Computed values

We ran PW91 on SrZn3Cu2 in P6/mmm (remark: doubtful: it includes the strain energy of another functional's geometry) and found that its formation energy is -0.18 eV/atom.
When a sheet of 1T-HfS2 in P-3m1 (1 layer) is calculated with PBE+D3(BJ), the formation energy is -1.61 eV/atom.
When wurtzite zinc monosulfide is calculated with DFT-LDA (remark: doubtful: it includes the strain energy of another functional's geometry), the formation energy is -0.89 eV/atom. In experiments on ZnS (sphalerite, F-43m), the formation enthalpy is -202.9 kJ/mol (298 K).
We ran PBE+D3(BJ) on an atomically thin sheet of S$_2$Se$_2$SnZr in #6 (1-layer slab) and found that its formation energy is -0.84 eV/atom.
When AlGaN$_5$Sc$_3$ in #44 is calculated with PET-OMat-S (machine-learned potential), the formation energy is -1.39 eV/atom.
We ran DFT (PBEsol) on MnP-type NiSi in Pnma and found that its formation energy is -0.59 eV/atom. When it is measured, the formation enthalpy is -85.9 kJ/mol.
We ran DFT (PBEsol) on Ge$_2$SSb$_2$SeTe$_3$ in #8 and found that its formation energy is -0.10 eV/atom.
We ran r2SCAN+D3(BJ) on CdMg3Se4 in P-43m (remark: doubtful: it includes the strain energy of another functional's geometry) and found that its formation energy is -1.27 eV/atom.
We ran DFT (PBEsol) on SrCaH4 in Pmn21 (remark: doubtful: it includes the strain energy of another functional's geometry) and found that its formation energy is -0.60 eV/atom.
We ran DFT (PBEsol) on Ca$_2$O$_8$Ti$_3$ in #12 and found that its formation energy is -3.22 eV/atom.
When MoNb$_2$P$_6$Ta$_2$W in #38 is calculated with DFT (PBE) (remark: doubtful: it includes the strain energy of another functional's geometry), the formation energy is -0.85 eV/atom.
When cubic palladium diselenide is calculated with DFT (r2SCAN) (remark: doubtful: it includes the strain energy of another functional's geometry), the formation energy is -0.29 eV/atom.
We ran DFT (PBEsol) on delafossite CoO$_2$Pd (remark: doubtful: it includes the strain energy of another functional's geometry) and found that its formation energy is -0.92 eV/atom.
When FeCo2Ni in P4/mmm is calculated with SevenNet-l3i5 (machine-learned potential), the formation energy is 0.01 eV/atom.
We ran optB88-vdW on Al$_3$In$_9$S$_{14}$ in #6 (remark: doubtful: it includes the strain energy of another functional's geometry) and found that its formation energy is -0.79 eV/atom.
When Al$_4$B$_2$GaInP$_8$ in #6 is calculated with PET-OMat-S (machine-learned potential), the formation energy is -0.34 eV/atom.
We ran DFT (PBE) on O$_4$TiW in #119 (remark: doubtful: it includes the strain energy of another functional's geometry) and found that its formation energy is -2.38 eV/atom.
When Pb$_2$SSe in #166 is calculated with DFT (PBE), the formation energy is -0.55 eV/atom.
We ran DFT (PBE) on Al$_2$CuRu in #67 (remark: doubtful: it includes the strain energy of another functional's geometry) and found that its formation energy is -0.48 eV/atom.
When Co$_3$Ni$_3$P$_4$ in #25 is calculated with DFT-LDA (remark: doubtful: it includes the strain energy of another functional's geometry), the formation energy is -0.61 eV/atom.
When Cl$_{12}$CsSn$_2$Tl$_3$ in #115 is calculated with PET-OMat-S (machine-learned potential), the formation energy is -1.34 eV/atom.
When MgGeO3 in Cm is calculated with DFT (PBEsol), the formation energy is -2.00 eV/atom. Experiment gives MgGeO3 (phase not stated) a formation enthalpy of -1208.3 kJ/mol, or -2.5046 eV/atom (298 K).
When Ga3PO7 in R3m is calculated with DFT (PBE) (remark: doubtful: it includes the strain energy of another functional's geometry), the formation energy is -1.86 eV/atom.
When CdSnTe$_2$ in #166 is calculated with DFT-LDA, the formation energy is -0.27 eV/atom.
When S$_5$Se$_3$Sn$_4$ in #8 is calculated with PET-OMAD-S (machine-learned potential) (remark: doubtful: it includes the strain energy of another functional's geometry), the formation energy is -0.39 eV/atom.
We ran DFT (PBEsol) on Co$_4$Fe in #12 and found that its formation energy is 0.03 eV/atom.
When O$_4$SiSn in #4 is calculated with DFT (PBEsol), the formation energy is -2.11 eV/atom.
We ran DFT (PBE) on yttrium orthoniobate (YNbO$_4$) in #13 (remark: doubtful: it includes the strain energy of another functional's geometry) and found that its formation energy is -3.19 eV/atom.
We ran DFT (PBE) on ilmenite-type zinc metatitanate (remark: doubtful: it includes the strain energy of another functional's geometry) and found that its formation energy is -2.37 eV/atom. As measured, it has a formation enthalpy of -309.1 kcal/mol, or -2.681 eV/atom (298 K).
When AsNa$_6$PS$_4$Se$_4$ in #1 is calculated with revTPSS (remark: doubtful: it includes the strain energy of another functional's geometry), the formation energy is -0.83 eV/atom.
When Ag$_2$CuSn in #31 is calculated with DFT-LDA, the formation energy is 0.05 eV/atom.
When K2SeBr3Cl3 in R-3m is calculated with r2SCAN+rVV10 (remark: doubtful: it includes the strain energy of another functional's geometry), the formation energy is -1.27 eV/atom.